[LAK] Sc₃RuAg₂ (P4/mmm): volume per atom = 19.8 Å³/atom
[r2SCAN+SOC] Sc3Sn (P63/mmc): volume per atom = 22.8 Å³/atom
[DFT (LDA)] KLiMg₂Bi₂ (P4mm) (remark: doubtful): hole conductivity effective mass (directional harmonic mean) = 0.341 mₑ
[AK13] In₃Ga₂As₄P (R3m): computed lowest direct bandgap = 0.652 eV
[DFT-r2SCAN] LiCuSi₄P₆ (Cm): E_form = -0.32 eV/atom
[PET-OMat-S (machine-learned potential)] Pb5SSe3Te (I4mm), -2.25% uniaxial strain along [001]: frequency of the lowest Γ-point optical mode (negative values denote imaginary frequencies) = -55.86 cm-1
[LDA+SOC] Fr₂KYBr₆ (Fm3̄m) (remark: without LO-TO splitting): top zone-centre optical mode = 218 cm-1
[DFT-HSE06] Sc2AlGaN4 (C2/m): polycrystalline transverse sound velocity = 5.302 km s⁻¹, θD from the mean sound velocity = 812.7 K
[DFT-PBEsol] Hg₂Cd₃S₃Te₂ (R3m): volume per atom = 28.5 Å³/atom
[DFT (LDA)] CsCdTlCl₆ (P312): E_form = -1.32 eV/atom
[DFT-HSE06] Bi3PS2 (Immm): D(E) averaged from about 0.2 eV below to about 0.2 eV above EF = 0.374 states/eV per atom
[PET-OMat-S (machine-learned potential)] ZrAuCuZn (F-43m): shear modulus (VRH average) = 22.38 GPa, E_VRH = 63.38 GPa, elastic tensor component C11 = 138.2 GPa, elastic tensor component C12 = 119.6 GPa, elastic tensor component C44 = 39.67 GPa, VRH Poisson's ratio = 0.416